HSE06 gives ScSb2S4Br (C2/m) (remark: without LO-TO splitting) a top zone-centre optical mode of 322 cm⁻¹. PBEsol predicts that K2ZnGeCl6 (R3) (+3% biaxial strain in the (10-10) plane, other dimensions held) (remark: without LO-TO splitting) has a top zone-centre optical mode of 344 cm⁻¹.